Simulation summary

bare Mo(110), surface Mo atom (bonded to 10 Mo, and to N of the adsorbate; 0.2 Å above the adsorbate-free surface's top heavy atom; one of 3 alike) beside intact adsorbed Hf(NEtMe)4, coverage 0.65 per nm² | r2SCAN ΔSCF on r2SCAN+rVV10 geometries (remark: its lab check passed, but had no case like this) | core-level Mo 3d5/2 binding energy (from the Fermi level, calibrated to one measured line) 227.78 eV | core-level Mo 3d5/2 binding-energy shift (relative to the substrate's own line) -0.12 eV | initial-state part of the Mo 3d5/2 shift (relative to the substrate's own line) 0.00 eV | final-state (screening) part of the Mo 3d5/2 shift (relative to the substrate's own line) -0.12 eV